PBEsol run on WNbC2 (P4/mmm) finished: K0 = 356 GPa
SevenNet-0 (machine-learned potential) run on Sc2GeSiO7 (Cm) finished: K0 = 143 GPa
PBEsol run on MgZnSe2 (P3m1) finished: K0 = 55 GPa
PBEsol run on TaCo2Al (P4/mmm) finished: K0 = 198 GPa
SevenNet-0 (machine-learned potential) run on WTi2VO8 (C222) (remark: doubtful: it relaxed to a cell whose proportions differ from the given one's by over 8%) finished: K0 = 156 GPa
PBEsol run on Ga5P3As2 (Imm2), on the lattice of In5P3As2 finished: K0 = 21 GPa
MACE-MPA-0 (machine-learned potential) run on Pb2NiSe2Te (P3m1) (remark: doubtful: it relaxed to a cell whose proportions differ from the given one's by over 8%) finished: K0 = 51 GPa
PBE run on CSiO4 (F-43m) finished: K0 = 179 GPa
MACE-MPA-0 (machine-learned potential) run on calcium metal (Fm-3m), at 8 GPa finished: K0 = 40 GPa [measured: Ca (fcc, Fm-3m) at ambient pressure: bulk modulus = 17 GPa]
MACE-MPA-0 (machine-learned potential) run on Hf3ZrO8 (P1) finished: K0 = 202 GPa
PBE run on rock-salt indium(II) selenide finished: K0 = 50 GPa [measured: bulk modulus = 51.2 GPa (rock-salt, high-pressure phase, equation of state extrapolated to zero pressure, powder XRD)]
PET-OMat-S (machine-learned potential) run on Cd3Mg2S4Se (R3m) finished: K0 = 52 GPa
GFN1-xTB (tight binding) run on rock-salt germanium carbide (Fm-3m) finished: K0 = 169 GPa
LDA run on Fe3Li (Pm-3m) finished: K0 = 176 GPa
PET-MAD-S 1.6+D3(BJ) (machine-learned potential) run on ScAl2F9 (P4/mmm) finished: K0 = 116 GPa
PBE+D3(BJ) run on In2TeSe (R3m) finished: K0 = 25 GPa
MACE-MPA-0 (machine-learned potential) run on SnSiC2 (P3m1) finished: K0 = 168 GPa
EAM (force field) run on PtCu2Al (P2/m) (remark: doubtful: it relaxed to a cell whose proportions differ from the given one's by over 8%) finished: K0 = 126 GPa
MACE-MPA-0 (machine-learned potential) run on Ca2ZrTaO6 (P4/mmm) finished: K0 = 165 GPa
PBEsol run on B6N5P (Cm) finished: K0 = 315 GPa
PBE run on ScB2AlN4 (P-42m) finished: K0 = 224 GPa
PET-OMat-S (machine-learned potential) run on TaMo7 (P2/m) finished: K0 = 243 GPa
PET-OMat-S (machine-learned potential) run on MnFe2Co (Pmmm) finished: K0 = 82 GPa
PET-OMat-S (machine-learned potential) run on Co2PdNi3 (P3m1) finished: K0 = 186 GPa
PBEsol run on spinel manganese gallium oxide finished: K0 = 180 GPa
PET-OMat-S (machine-learned potential) run on Fe4Ni (Fmmm) finished: K0 = 151 GPa [measured: Fe0.8Ni0.2 (alloy, ε (hcp), P63/mmc): bulk modulus = 171.8 GPa (high-pressure phase, extrapolated to zero pressure, diamond-anvil XRD)]
SevenNet-l3i5 (machine-learned potential) run on NbSi7C8 (P3m1) finished: K0 = 202 GPa
MACE-MPA-0 (machine-learned potential) run on CrWSb2 (P-3m1) (remark: doubtful: it relaxed to a cell whose proportions differ from the given one's by over 8%) finished: K0 = 82 GPa
PBE run on SrCdO2 (R-3m) finished: K0 = 98 GPa
PBEsol run on Pt2Zn3 (P6_3/mmc), on the lattice of Pt2Sn3 finished: K0 = 28 GPa
r2SCAN run on CuPt-ordered InGaP2 (R3m) finished: K0 = 76 GPa
PBE run on potassium tetrafluorogallate (I-4m2) finished: K0 = 18 GPa